Computed values

the Ta-substituted Σ5 (310)[001] STGB (Ni site) of CsCl-type NiAl (3.86 solute atoms per nm²) was studied in DFT (r2SCAN), where its min. Ta-Ni interatomic distance, d_min equals 2.68 Å, its min. Ta-Al interatomic distance, d_min equals 2.77 Å, its minimum Ta–Ta separation equals 2.86 Å and its solute-induced expansion normal to the boundary (relative to the clean boundary) equals 0.30 Å.